Relaxed structures from a DFT study of the reaction C4H10N* + H2 → BuNH2 + H* at a full inhibitor layer of butylamine (bound by BuNH2 → C4H10N* + ½ H2; 6.1 per nm²) on bare W(110)

They can include metastable forms and reference structures, such as a clean host or a free molecule. Learned potentials proposed many of the starting structures, and made any amorphous part.

A slab (C36H92N9W84), relaxed in r2SCAN+rVV10 with the first 42 atoms held:
221
Lattice="12.9382 0 0 -5.9863 11.47 0 0 0 30" pbc="T T F"
W 3.862 0.273 6
W 11.586 0.819 6
W 6.373 1.365 6
W 1.159 1.912 6
W 8.883 2.458 6
W 3.669 3.004 6
W -1.545 3.55 6
W 6.179 4.096 6
W 0.965 4.643 6
W 8.69 5.189 6
W 3.476 5.735 6
W -1.738 6.281 6
W 5.986 6.827 6
W 0.772 7.374 6
W 8.497 7.92 6
W 3.283 8.466 6
W -1.931 9.012 6
W 5.793 9.558 6
W 0.579 10.104 6
W -4.635 10.651 6
W 3.09 11.197 6
W 0 0 8.235
W 7.724 0.546 8.235
W 2.51 1.092 8.235
W 10.235 1.639 8.235
W 5.021 2.185 8.235
W -0.193 2.731 8.235
W 7.531 3.277 8.235
W 2.317 3.823 8.235
W 10.042 4.37 8.235
W 4.828 4.916 8.235
W -0.386 5.462 8.235
W 7.338 6.008 8.235
W 2.124 6.554 8.235
W -3.09 7.101 8.235
W 4.635 7.647 8.235
W -0.579 8.193 8.235
W 7.145 8.739 8.235
W 1.931 9.285 8.235
W -3.283 9.832 8.235
W 4.441 10.378 8.235
W -0.772 10.924 8.235
W 0.766 7.37 10.437
W 3.864 0.272 10.485
W 11.589 0.819 10.469
W 6.372 1.371 10.476
W 1.168 1.922 10.464
W 8.88 2.461 10.481
W 3.676 3.014 10.485
W -1.558 3.537 10.457
W 6.177 4.102 10.489
W 0.969 4.642 10.469
W 8.681 5.187 10.484
W 3.485 5.74 10.485
W -1.75 6.273 10.475
W 5.989 6.838 10.507
W 8.492 7.914 10.494
W 3.289 8.466 10.474
W -1.94 9.008 10.478
W 5.796 9.54 10.463
W 0.569 10.098 10.46
W -4.633 10.65 10.474
W 3.102 11.208 10.455
W -0.381 5.444 12.528
W 1.909 9.268 12.52
W 0.061 0.049 12.55
W 7.676 0.538 12.642
W 2.565 1.062 12.674
W 10.278 1.585 12.663
W 5.015 2.246 12.671
W -0.175 2.696 12.685
W 7.559 3.195 12.667
W 2.293 3.91 12.667
W 10.05 4.322 12.68
W 4.851 4.87 12.691
W 7.335 6.07 12.684
W 2.121 6.54 12.687
W -3.082 7.011 12.671
W 4.582 7.759 12.69
W -0.585 8.178 12.674
W 7.145 8.748 12.722
W -3.285 9.882 12.673
W 4.41 10.4 12.682
W -0.764 10.836 12.662
N 10.226 0.248 14.425
N 3.832 1.617 14.42
N 1.008 3.267 14.377
N 8.92 3.577 14.404
N 6.144 5.397 14.417
N 3.228 7.137 14.416
N -1.709 7.458 14.391
N -4.482 9.27 14.421
N 0.616 11.29 14.386
H -1.458 6.53 14.728
H 0.845 10.356 14.722
H 9.325 0.016 14.836
H 4.117 0.714 14.798
H 1.343 2.397 14.786
H 9.161 2.648 14.75
H 6.442 4.492 14.78
H 3.569 6.274 14.835
H -4.191 8.379 14.82
H 5.219 9.172 14.905
H 0.083 5.013 15.064
H 2.108 8.783 15.067
H 11.882 1.224 15.239
H 3.276 3.478 15.218
H 5.562 7.229 15.235
H -5.13 11.116 15.175
H 6.162 1.647 15.311
H 8.569 5.439 15.293
H -2.138 9.287 15.327
C 11.203 0.416 15.518
C 0.604 4.136 15.484
C 2.727 7.981 15.508
C -4.571 10.24 15.527
C 6.645 0.703 15.563
C 3.756 2.555 15.557
C 9.001 4.475 15.573
C 6.051 6.316 15.566
C -1.641 8.346 15.567
H 5.82 10.982 15.606
H 5.146 9.198 15.666
H 7.688 0.969 15.8
H 10.057 4.682 15.807
H -0.591 8.608 15.77
H -3.568 10.629 15.766
H 4.769 2.86 15.857
H 7.059 6.627 15.879
H -1.251 3.209 16.028
H 1.492 4.539 15.986
H 3.555 8.489 16.01
H 0.952 6.925 16.143
H 2.027 1.697 16.533
C -0.286 3.43 16.5
H 4.315 5.435 16.505
H 7.293 3.645 16.593
C 1.921 7.227 16.559
H -3.257 7.39 16.623
H 6.731 9.355 16.622
H -0.981 11.224 16.594
H 0.16 2.459 16.75
C 6.04 0.056 16.796
H 9.897 1.565 16.774
C 3.05 1.995 16.785
C 8.336 3.901 16.813
C 5.326 5.756 16.782
H 2.449 6.299 16.81
C -2.221 7.699 16.811
C 7.754 9.689 16.808
C 10.571 0.708 16.867
H -1.674 6.77 17.007
H 0.595 10.595 16.998
H 2.934 10.773 16.956
H 3.546 1.072 17.107
H 8.813 2.951 17.075
H 5.827 4.852 17.144
H 8.303 8.797 17.129
H 11.363 1.03 17.549
H -0.995 5.162 17.54
H 4.471 10.12 17.471
C 3.843 11.017 17.519
H 0.292 0.15 17.589
H 2.517 3.896 17.634
H 4.717 7.662 17.559
H 1.186 8.955 17.605
C -0.486 4.225 17.781
H 7.883 5.758 17.8
C 1.735 8.037 17.837
H -2.678 9.526 17.843
H 5.531 1.854 17.858
C 3.039 2.985 17.944
C 5.262 6.78 17.911
C -5.169 10.72 17.928
C 6.122 0.948 18.024
C 8.424 4.831 18.014
C -2.139 8.594 18.038
H 7.154 1.29 18.141
H 6.274 7.135 18.137
H -4.139 11.04 18.12
H 4.066 3.301 18.162
H 0.49 4.513 18.185
H 9.468 5.125 18.163
H 2.715 8.362 18.2
H -1.096 8.885 18.2
H 10.677 3.193 18.486
H 0.027 6.948 18.612
C -1.278 3.49 18.853
C 1.008 7.288 18.944
H 1.377 2.091 19.008
H 3.616 5.849 18.966
C 3.495 11.31 18.973
H 8.902 0.761 19.066
H 6.12 9.874 19.055
C 2.396 2.429 19.205
H -0.763 2.581 19.174
H 6.854 3.859 19.154
C 4.612 6.242 19.177
H -3.732 7.634 19.153
C 7.145 10.212 19.22
H -1.357 11.373 19.202
C 5.662 0.25 19.295
C 7.886 4.194 19.287
H 1.568 6.407 19.262
C -2.688 7.927 19.291
H 2.913 10.504 19.424
H -2.127 7.019 19.53
H 0.296 10.843 19.502
H 2.957 1.572 19.587
H 8.478 3.316 19.563
H 5.2 5.427 19.605
H 7.708 9.366 19.62
H 4.404 11.441 19.566
H -1.426 4.116 19.737
H 0.86 7.922 19.823
H 4.512 7.018 19.939
H 2.353 3.179 19.998
H 7.123 10.988 19.989
H 7.909 4.889 20.13
H 5.718 0.911 20.163
H -2.636 8.589 20.158

A slab (C36H92N9W84), relaxed in r2SCAN+rVV10 with the first 42 atoms held:
221
Lattice="12.9382 0 0 -5.9863 11.47 0 0 0 30" pbc="T T F"
W 3.862 0.273 6
W 11.586 0.819 6
W 6.373 1.365 6
W 1.159 1.912 6
W 8.883 2.458 6
W 3.669 3.004 6
W -1.545 3.55 6
W 6.179 4.096 6
W 0.965 4.643 6
W 8.69 5.189 6
W 3.476 5.735 6
W -1.738 6.281 6
W 5.986 6.827 6
W 0.772 7.374 6
W 8.497 7.92 6
W 3.283 8.466 6
W -1.931 9.012 6
W 5.793 9.558 6
W 0.579 10.104 6
W -4.635 10.651 6
W 3.09 11.197 6
W 0 0 8.235
W 7.724 0.546 8.235
W 2.51 1.092 8.235
W 10.235 1.639 8.235
W 5.021 2.185 8.235
W -0.193 2.731 8.235
W 7.531 3.277 8.235
W 2.317 3.823 8.235
W 10.042 4.37 8.235
W 4.828 4.916 8.235
W -0.386 5.462 8.235
W 7.338 6.008 8.235
W 2.124 6.554 8.235
W -3.09 7.101 8.235
W 4.635 7.647 8.235
W -0.579 8.193 8.235
W 7.145 8.739 8.235
W 1.931 9.285 8.235
W -3.283 9.832 8.235
W 4.441 10.378 8.235
W -0.772 10.924 8.235
W 0.766 7.369 10.437
W 3.864 0.271 10.484
W 11.589 0.819 10.47
W 6.372 1.37 10.475
W 1.169 1.922 10.464
W 8.88 2.46 10.481
W 3.676 3.015 10.485
W -1.558 3.536 10.458
W 6.177 4.104 10.489
W 0.969 4.641 10.467
W 8.68 5.188 10.485
W 3.486 5.74 10.485
W -1.75 6.273 10.474
W 5.99 6.839 10.509
W 8.491 7.914 10.495
W 3.29 8.466 10.473
W -1.94 9.007 10.478
W 5.797 9.54 10.464
W 0.568 10.098 10.46
W -4.633 10.65 10.473
W 3.101 11.208 10.455
W 0.06 0.05 12.549
W -0.38 5.444 12.527
W 1.908 9.269 12.519
W 7.675 0.537 12.642
W 2.567 1.063 12.672
W 10.279 1.582 12.667
W 5.016 2.245 12.668
W -0.174 2.696 12.687
W 7.558 3.194 12.663
W 2.294 3.911 12.668
W 10.051 4.323 12.677
W 4.853 4.872 12.695
W 7.334 6.074 12.694
W 2.122 6.534 12.679
W -3.085 7.01 12.674
W 4.582 7.763 12.692
W -0.589 8.178 12.675
W 7.143 8.75 12.728
W -3.285 9.881 12.671
W 4.41 10.402 12.683
W -0.766 10.836 12.663
N 10.231 0.239 14.432
N 3.833 1.619 14.417
N 1.012 3.262 14.378
N 8.923 3.559 14.392
N 6.161 5.383 14.427
N 3.206 7.176 14.403
N -1.714 7.456 14.394
N -4.485 9.289 14.423
N 0.612 11.297 14.386
H 9.157 2.626 14.732
H -1.461 6.525 14.723
H 0.84 10.363 14.722
H 9.331 0.014 14.849
H 4.12 0.72 14.801
H 1.351 2.392 14.783
H 6.46 4.471 14.77
H -4.2 8.402 14.835
H 3.542 6.329 14.857
H 1.961 8.767 14.964
H 5.232 9.118 14.987
H 0.083 5.001 15.076
H -5.109 11.157 15.145
H 11.906 1.191 15.237
H 3.289 3.49 15.194
H 6.162 1.651 15.318
H 8.579 5.412 15.306
H 5.555 7.188 15.28
C 2.639 8.038 15.448
H -2.165 9.268 15.354
C 11.222 0.386 15.517
C 3.773 2.573 15.542
C 0.609 4.125 15.491
C -4.547 10.286 15.505
C 6.645 0.706 15.565
C 9.005 4.442 15.572
C 6.027 6.265 15.604
C -1.66 8.329 15.581
H 5.832 10.946 15.585
H 5.17 9.121 15.747
H -3.537 10.678 15.709
H 7.689 0.97 15.799
H 4.791 2.881 15.822
H 10.062 4.638 15.812
H -0.613 8.6 15.791
H 3.418 8.629 15.934
H -1.243 3.191 16.036
H 1.497 4.527 15.994
H 7.023 6.555 15.97
H 0.904 6.929 16.101
H 4.304 5.219 16.31
C -0.276 3.408 16.504
C 1.864 7.262 16.511
H 2.056 1.743 16.551
H 7.277 3.651 16.592
H -3.279 7.365 16.627
H -0.975 11.217 16.597
H 0.173 2.434 16.738
C 5.217 5.647 16.741
H 2.424 6.351 16.748
H 6.775 9.472 16.686
C 6.047 0.05 16.795
H 9.97 1.553 16.811
C 3.084 2.033 16.786
C 8.335 3.85 16.8
C -2.237 7.656 16.814
C 7.813 9.781 16.82
C 10.62 0.675 16.881
H 8.773 2.869 17.015
H -1.699 6.715 16.98
H 0.606 10.589 16.985
H 2.96 10.768 16.973
H 3.577 1.109 17.107
H -4.583 8.886 17.141
H 5.754 4.799 17.179
H 4.404 7.523 17.371
H 0.462 0.288 17.543
H 4.485 10.092 17.501
C 3.871 11 17.538
H 11.434 0.965 17.551
H 2.575 3.943 17.641
H -0.991 5.117 17.582
H 1.002 8.904 17.6
C -0.466 4.182 17.8
C 4.831 6.634 17.842
C 1.664 8.056 17.796
H 5.549 1.839 17.878
C 3.095 3.027 17.943
H 7.982 5.685 17.854
H -2.645 9.466 17.901
C -5.029 10.849 17.902
C 6.134 0.928 18.033
C 8.49 4.733 18.028
H -3.979 11.129 18.043
C -2.132 8.514 18.067
H 2.621 8.489 18.102
H 7.168 1.262 18.153
H 4.126 3.334 18.152
H 0.513 4.475 18.192
H 9.548 4.981 18.156
H 6.77 7.542 18.239
H -1.083 8.771 18.238
H 4.027 6.192 18.441
H 10.725 3.108 18.516
H 0.126 6.807 18.686
C 5.948 7.07 18.779
C -1.231 3.419 18.873
C 1.096 7.234 18.944
H 1.438 2.14 19.023
C 3.52 11.31 18.987
H 8.927 0.762 19.067
H 6.261 10.16 19.127
H -0.695 2.515 19.174
C 2.461 2.472 19.211
H 6.898 3.839 19.206
H 1.763 6.404 19.197
H -3.756 7.58 19.166
C 7.312 10.434 19.237
H -1.349 11.345 19.199
C 5.672 0.216 19.296
C 7.961 4.081 19.297
H 6.349 6.226 19.341
C -2.699 7.827 19.302
H 2.936 10.509 19.446
H 8.491 3.147 19.505
H -2.171 6.891 19.505
H 5.576 7.801 19.501
H 0.301 10.803 19.489
H 3.021 1.61 19.584
H 7.833 9.567 19.649
H 4.427 11.449 19.582
H -1.377 4.03 19.767
H 0.964 7.842 19.842
H 2.429 3.22 20.006
H -5.563 11.242 19.971
H 5.733 0.865 20.172
H 8.085 4.731 20.166
H -2.612 8.458 20.189

A slab (C36H90N9W84), relaxed in r2SCAN+rVV10 with the first 42 atoms held:
219
Lattice="12.9382 0 0 -5.9863 11.47 0 0 0 30" pbc="T T F"
W 3.862 0.273 6
W 11.586 0.819 6
W 6.373 1.365 6
W 1.159 1.912 6
W 8.883 2.458 6
W 3.669 3.004 6
W -1.545 3.55 6
W 6.179 4.096 6
W 0.965 4.643 6
W 8.69 5.189 6
W 3.476 5.735 6
W -1.738 6.281 6
W 5.986 6.827 6
W 0.772 7.374 6
W 8.497 7.92 6
W 3.283 8.466 6
W -1.931 9.012 6
W 5.793 9.558 6
W 0.579 10.104 6
W -4.635 10.651 6
W 3.09 11.197 6
W 0 0 8.235
W 7.724 0.546 8.235
W 2.51 1.092 8.235
W 10.235 1.639 8.235
W 5.021 2.185 8.235
W -0.193 2.731 8.235
W 7.531 3.277 8.235
W 2.317 3.823 8.235
W 10.042 4.37 8.235
W 4.828 4.916 8.235
W -0.386 5.462 8.235
W 7.338 6.008 8.235
W 2.124 6.554 8.235
W -3.09 7.101 8.235
W 4.635 7.647 8.235
W -0.579 8.193 8.235
W 7.145 8.739 8.235
W 1.931 9.285 8.235
W -3.283 9.832 8.235
W 4.441 10.378 8.235
W -0.772 10.924 8.235
W 0.767 7.369 10.44
W 3.862 0.273 10.485
W 11.589 0.819 10.471
W 6.371 1.371 10.476
W 1.168 1.922 10.467
W 8.88 2.459 10.483
W 3.675 3.015 10.487
W -1.558 3.535 10.461
W 6.177 4.102 10.49
W 0.97 4.643 10.472
W 8.682 5.185 10.483
W 3.485 5.741 10.489
W -1.749 6.272 10.474
W 5.992 6.839 10.503
W 8.493 7.913 10.49
W 3.289 8.466 10.471
W -1.941 9.007 10.477
W 5.798 9.541 10.459
W 0.567 10.098 10.459
W -4.634 10.649 10.475
W 3.1 11.21 10.452
W -0.38 5.445 12.53
W 1.907 9.267 12.518
W 0.058 0.05 12.555
W 7.672 0.538 12.638
W 2.564 1.061 12.676
W 10.284 1.58 12.673
W 5.013 2.251 12.675
W -0.175 2.694 12.69
W 7.558 3.194 12.669
W 2.294 3.918 12.672
W 10.051 4.318 12.68
W 4.854 4.873 12.692
W 7.338 6.07 12.683
W 2.124 6.549 12.696
W -3.082 7.008 12.665
W 4.596 7.764 12.682
W -0.584 8.176 12.677
W 7.14 8.746 12.725
W -3.288 9.882 12.675
W 4.403 10.392 12.674
W -0.767 10.833 12.66
N 10.197 0.208 14.415
N 3.828 1.617 14.422
N 1.011 3.274 14.377
N 8.918 3.556 14.399
N 6.146 5.438 14.421
N 3.304 7.154 14.39
N -1.712 7.446 14.388
N -4.484 9.248 14.413
N 0.615 11.28 14.381
H 9.161 2.624 14.735
H -1.464 6.516 14.723
H 0.838 10.341 14.711
H 4.109 0.711 14.794
H 1.345 2.401 14.782
H 6.43 4.531 14.791
H 3.625 6.28 14.804
H -4.189 8.353 14.799
H 3.296 11.46 14.805
H 0.048 4.996 15.077
H 2.373 8.899 15.08
H 11.986 0.882 15.243
H 3.272 3.473 15.235
H 5.613 7.299 15.239
H -5.171 11.069 15.185
H 6.15 1.629 15.314
H 8.575 5.409 15.31
H -2.152 9.269 15.329
C 11.169 0.21 15.524
C 0.583 4.125 15.491
C 2.914 8.034 15.499
C -4.622 10.187 15.535
C 6.624 0.68 15.567
C 3.746 2.544 15.568
C 9 4.439 15.578
C 6.076 6.363 15.568
C -1.657 8.326 15.568
H 5.604 10.676 15.624
H 7.663 0.94 15.827
H 10.057 4.635 15.819
H -0.609 8.587 15.784
H -3.632 10.57 15.829
H 4.759 2.841 15.879
H 7.093 6.645 15.878
H -1.254 3.141 15.99
H 1.458 4.539 16.008
H 3.809 8.454 15.979
H 1.08 7.078 16.065
H 2.008 1.676 16.518
C -0.305 3.383 16.484
H 4.328 5.508 16.51
C 2.046 7.315 16.528
H 6.626 9.282 16.527
H 7.281 3.61 16.58
H -3.281 7.354 16.597
H -1.035 11.216 16.556
H 9.984 1.543 16.713
H 0.161 2.421 16.729
C 5.989 0.021 16.778
C 3.028 1.972 16.784
C 8.326 3.853 16.808
C 5.349 5.798 16.782
H 2.509 6.35 16.764
C -2.25 7.669 16.801
C 7.648 9.595 16.768
C 10.572 0.63 16.855
H -1.698 6.743 17
H 0.517 10.541 16.966
H 2.81 10.865 16.985
H 3.519 1.047 17.105
H 8.794 2.895 17.061
H 5.832 4.87 17.107
H 8.173 8.682 17.072
H 11.383 0.908 17.533
H -1.058 5.094 17.534
H 4.283 10.082 17.499
C 3.741 11.033 17.539
H 0.206 0.038 17.606
H 2.488 3.869 17.643
H 4.824 7.701 17.628
H 1.349 9.033 17.623
C -0.538 4.161 17.771
H 7.887 5.708 17.798
C 1.846 8.08 17.83
H -2.753 9.479 17.835
H 5.51 1.809 17.869
C 5.325 6.781 17.946
C -5.288 10.584 17.927
C 6.074 0.885 18.026
C 3.004 2.954 17.95
C 8.415 4.775 18.015
C -2.19 8.562 18.03
H 7.113 1.194 18.169
H 4.029 3.263 18.186
H 0.428 4.458 18.191
H 9.461 5.059 18.173
H 6.35 7.08 18.193
H -1.155 8.879 18.192
H -4.255 10.874 18.153
H 2.82 8.339 18.257
H 10.629 3.099 18.446
H 0.065 7.01 18.449
C -1.333 3.403 18.826
C 1.034 7.303 18.856
H 1.328 2.044 18.976
H 3.628 5.892 18.956
H 5.956 9.746 18.992
C 3.434 11.38 18.989
H 8.953 0.894 19.072
H -0.811 2.497 19.143
H 6.831 3.802 19.134
H -3.755 7.551 19.139
C 2.342 2.384 19.196
C 4.641 6.226 19.187
H 1.549 6.387 19.155
C 6.987 10.049 19.187
H -1.452 11.328 19.16
C 5.574 0.175 19.276
C 7.86 4.142 19.283
C -2.722 7.88 19.282
H 2.762 10.652 19.449
H -2.13 6.993 19.526
H 0.18 10.747 19.476
H 2.899 1.525 19.579
H 8.451 3.269 19.573
H 5.185 5.367 19.586
H 7.518 9.173 19.566
H 4.353 11.411 19.579
H -1.497 4.018 19.715
H 0.854 7.892 19.758
H 2.28 3.126 19.995
H 4.574 6.975 19.979
H 6.973 10.797 19.982
H 7.866 4.841 20.122
H -2.698 8.546 20.147
H 5.634 0.817 20.157

A slab (C32H81N8W84), relaxed in r2SCAN+rVV10 with the first 42 atoms held:
205
Lattice="12.9382 0 0 -5.9863 11.47 0 0 0 30" pbc="T T F"
W 3.862 0.273 6
W 11.586 0.819 6
W 6.373 1.365 6
W 1.159 1.912 6
W 8.883 2.458 6
W 3.669 3.004 6
W -1.545 3.55 6
W 6.179 4.096 6
W 0.965 4.643 6
W 8.69 5.189 6
W 3.476 5.735 6
W -1.738 6.281 6
W 5.986 6.827 6
W 0.772 7.374 6
W 8.497 7.92 6
W 3.283 8.466 6
W -1.931 9.012 6
W 5.793 9.558 6
W 0.579 10.104 6
W -4.635 10.651 6
W 3.09 11.197 6
W 0 0 8.235
W 7.724 0.546 8.235
W 2.51 1.092 8.235
W 10.235 1.639 8.235
W 5.021 2.185 8.235
W -0.193 2.731 8.235
W 7.531 3.277 8.235
W 2.317 3.823 8.235
W 10.042 4.37 8.235
W 4.828 4.916 8.235
W -0.386 5.462 8.235
W 7.338 6.008 8.235
W 2.124 6.554 8.235
W -3.09 7.101 8.235
W 4.635 7.647 8.235
W -0.579 8.193 8.235
W 7.145 8.739 8.235
W 1.931 9.285 8.235
W -3.283 9.832 8.235
W 4.441 10.378 8.235
W -0.772 10.924 8.235
W 0.774 7.374 10.45
W 5.801 9.556 10.45
W 3.864 0.272 10.482
W 11.589 0.82 10.473
W 6.37 1.371 10.483
W 1.167 1.923 10.47
W 8.878 2.46 10.487
W 3.674 3.013 10.49
W -1.563 3.532 10.46
W 6.173 4.102 10.484
W 0.96 4.632 10.467
W 8.678 5.181 10.486
W 3.475 5.731 10.465
W -1.753 6.268 10.479
W 5.991 6.837 10.486
W 8.497 7.915 10.485
W 3.296 8.484 10.462
W -1.932 9.007 10.48
W 0.573 10.099 10.469
W -4.628 10.652 10.475
W 3.097 11.205 10.468
W -0.414 5.418 12.532
W 0.067 0.054 12.561
W 2.099 6.545 12.614
W 4.655 7.739 12.58
W 1.958 9.232 12.587
W 7.681 0.526 12.65
W 2.569 1.054 12.68
W 10.274 1.583 12.67
W 5.011 2.266 12.682
W -0.192 2.7 12.705
W 7.526 3.205 12.687
W 2.273 3.915 12.67
W 10.021 4.316 12.706
W 4.804 4.91 12.698
W 7.32 6.082 12.672
W -3.086 7.011 12.665
W -0.581 8.15 12.709
W 7.184 8.774 12.715
W -3.268 9.877 12.672
W 4.426 10.388 12.698
W -0.75 10.832 12.657
H 1.16 8.013 13.806
N 10.21 0.249 14.428
N 3.83 1.594 14.421
N 1.004 3.327 14.385
N 8.823 3.625 14.433
N 5.967 5.615 14.371
N -1.722 7.381 14.395
N -4.476 9.238 14.417
N 0.631 11.214 14.372
H -1.496 6.431 14.69
H 0.877 10.27 14.678
H 4.119 0.684 14.779
H 1.324 2.463 14.817
H 9.089 2.708 14.791
H 5.242 7.564 14.761
H -4.188 8.337 14.795
H 3.322 11.464 14.823
H 6.235 4.788 14.9
H 0.207 5.156 15.038
H 11.971 1.039 15.218
H -5.124 11.072 15.189
H 3.258 3.428 15.265
H 8.359 5.483 15.283
C 5.535 6.644 15.321
H 6.091 1.504 15.378
H -2.081 9.185 15.395
C 11.169 0.367 15.544
C 0.666 4.253 15.474
C -4.624 10.163 15.549
C 6.619 0.575 15.588
C 3.725 2.493 15.583
C 8.731 4.507 15.611
H 3.575 5.858 15.566
C -1.679 8.194 15.62
H 5.632 10.857 15.726
H 7.646 0.882 15.839
H 4.731 2.782 15.924
H 6.389 6.989 15.924
H -0.629 8.351 15.912
H -3.631 10.497 15.888
H 1.585 4.611 15.96
H 9.741 4.69 16.009
H -1.253 3.502 16.057
C 4.375 6.244 16.213
H 3.652 8.252 16.315
H 6.874 3.672 16.351
H 1.963 1.606 16.474
C -0.262 3.636 16.51
H -3.464 7.396 16.537
H 6.547 9.318 16.456
H 9.947 1.76 16.646
H -0.981 10.998 16.556
C 7.868 3.945 16.734
C 7.572 9.58 16.744
C 10.555 0.868 16.841
C 2.983 1.882 16.766
H 0.096 2.628 16.755
C -2.407 7.542 16.784
C 0.043 11.316 16.786
H 4.675 5.425 16.883
H -2.008 6.533 16.934
C 3.859 7.432 17.015
H 0.607 10.388 16.961
H 3.464 0.938 17.051
H 8.302 3.006 17.102
H 1.787 6.822 17.131
H 8.044 8.642 17.055
H 2.809 11.095 17.102
H 11.367 1.208 17.492
H 7.245 5.838 17.544
H 0.128 0.008 17.619
H -0.579 5.495 17.55
H 4.306 10.346 17.592
C 3.76 11.295 17.606
H 2.52 3.774 17.668
H 4.646 7.789 17.691
C -0.353 4.452 17.794
C 2.597 7.114 17.805
H 5.501 1.628 17.856
C 7.735 4.923 17.896
H -2.687 9.34 17.92
C -5.367 10.547 17.921
C 6.058 0.705 18.041
C 2.951 2.815 17.97
C -2.255 8.344 18.067
H 7.088 1.017 18.233
H 8.736 5.226 18.222
H -4.333 10.826 18.153
H 3.978 3.04 18.278
H 10.555 3.884 18.313
H 0.627 4.476 18.28
H -1.187 8.507 18.258
H 2.256 7.977 18.382
H 2.762 6.29 18.504
C -1.389 3.91 18.768
H 5.95 4.071 18.783
H 1.148 2.017 18.874
C 9.498 0.251 19.048
H 5.867 9.712 18.979
H 9.049 1.247 19.095
H -1.146 2.888 19.071
C 6.966 4.349 19.076
H 8.982 7.492 19.107
H -1.524 11.165 19.11
C 2.179 2.247 19.152
C 6.906 9.989 19.171
C 5.5 0.001 19.269
C -2.892 7.674 19.275
H 2.636 1.321 19.51
H 7.453 3.45 19.463
H -2.425 6.707 19.474
H 7.425 9.095 19.522
H 0.087 10.567 19.496
H 10.441 0.298 19.598
H 2.85 11.03 19.573
H -1.448 4.514 19.675
H 6.891 5.068 19.894
H 2.15 2.949 19.988
H 6.912 10.716 19.986
H 5.529 0.646 20.149
H -2.794 8.286 20.174
